Computed values

scandium vanadium carbide (ScV2C2) (No. 166), (0001) surface plane
functional: r2SCAN meta-GGA
surface energy σ: 2.1 J/m2

LiAl5Sb4Te2 (C2), (032) surface
functional: r2SCAN+rVV10
remark: may be polar
surface energy σ: 0.7 J/m2

SrLa8Zr7N16 (P-1), (122) surface
functional: r2SCAN meta-GGA
surface energy σ: 0.9 J/m2

Pt5Ga3 intermetallic (No. 65), (201) surface plane
functional: r2SCAN meta-GGA
remark: perhaps lowered by a distortion
surface energy σ: 1.4 J/m2

sodium neodymium oxide (Na5NdO4) (No. 71), (011) surface plane
functional: r2SCAN meta-GGA
surface energy σ: 0.5 J/m2

Nb5WOs2 intermetallic (No. 115), (221) surface plane
functional: r2SCAN meta-GGA
surface energy σ: 3.1 J/m2

ferric arsenate (FeAsO4) (No. 62), (010) surface plane
functional: r2SCAN+U
surface energy σ: 0.4 J/m2

magnesium platinum boride (Mg3Pt5B) (No. 193), (10-10) surface plane
functional: r2SCAN meta-GGA
remark: perhaps lowered by a distortion
surface energy σ: 1.1 J/m2

Ca5Au2Pb4 intermetallic (No. 55), (010) surface plane
functional: r2SCAN meta-GGA
surface energy σ: 0.7 J/m2

titanium tantalum nitride (Ti2TaN3) (No. 194), (10-13) surface plane
functional: r2SCAN meta-GGA
surface energy σ: 2.5 J/m2

(100)-oriented Ca4As2O surface (No. 122)
functional: r2SCAN+rVV10
surface energy σ: 0.8 J/m2

mercury tin selenide (Hg2SnSe4) (No. 82), (001) surface plane
functional: r2SCAN+rVV10
surface energy σ: 0.4 J/m2

LaRu3B2 (P6/mmm), (30-31) surface
functional: r2SCAN meta-GGA
surface energy σ: 2.0 J/m2

(10-14)-oriented Sc3Hf2B4N3 surface (No. 186)
functional: r2SCAN meta-GGA
surface energy σ: 2.9 J/m2

Li2AgAsS4 (I-4), (112) surface
functional: r2SCAN+rVV10
surface energy σ: 0.5 J/m2

TlMg24Cd7PS31 (R3m), (01-15) surface
functional: r2SCAN meta-GGA
remark: may be polar
surface energy σ: 0.8 J/m2

lutetium silver antimonide (Lu5Ag2Sb) (No. 140), (213) surface plane
functional: r2SCAN+rVV10
surface energy σ: 1.4 J/m2

Ca4Al2Si2O11 (C2), (110) surface
functional: r2SCAN meta-GGA
surface energy σ: 1.4 J/m2

CdCN2 (R-3m), (01-12) surface
functional: r2SCAN meta-GGA
surface energy σ: 0.4 J/m2

Pd3Cu2Au4Sn intermetallic (No. 65), (151) surface plane
functional: r2SCAN+rVV10
surface energy σ: 1.4 J/m2

copper mercury indium sulfide (CuHg2InS4) (No. 31), (210) surface plane
functional: r2SCAN meta-GGA
surface energy σ: 0.3 J/m2

potassium silver scandium oxide (KAgSc2O4) (No. 164), (01-12) surface plane
functional: r2SCAN+rVV10
surface energy σ: 0.9 J/m2

(10-1)-oriented LiInHfZrS6 surface (No. 5)
functional: r2SCAN+rVV10
surface energy σ: 0.6 J/m2

(0001)-oriented Zn3Al5Re4O11N5 surface (No. 160)
functional: r2SCAN meta-GGA
remark: may be polar
surface energy σ: 2.2 J/m2

rubidium zirconium palladium phosphide (Rb2Zr3Pd9P7) (No. 174), (10-10) surface plane
functional: r2SCAN+rVV10
surface energy σ: 0.9 J/m2

Os2GeSi (P21), (100) surface
functional: r2SCAN meta-GGA
surface energy σ: 2.0 J/m2

(331)-oriented face-centered cubic cobalt surface
functional: r2SCAN meta-GGA
surface energy σ: 2.7 J/m2
measured: Co (Fm-3m): mean surface energy 1.95 J/m² (solid-vapour, near melting point)

niobium tungsten boride (NbW2B) (No. 63), (111) surface plane
functional: r2SCAN meta-GGA
surface energy σ: 3.4 J/m2

(10-11)-oriented Hf3GeN2 surface (No. 194)
functional: r2SCAN meta-GGA
surface energy σ: 1.8 J/m2

cupric oxide (CuO) (No. 2), (012) surface plane
functional: r2SCAN+U+rVV10
remark: perhaps lowered by a distortion
surface energy σ: 1.4 J/m2

Al3RuO6 (R-3c), (11-20) surface
functional: r2SCAN meta-GGA
remark: may be polar
surface energy σ: 2.1 J/m2

Hf2TaW3 (P63/mmc), (10-10) surface
functional: r2SCAN meta-GGA
surface energy σ: 2.9 J/m2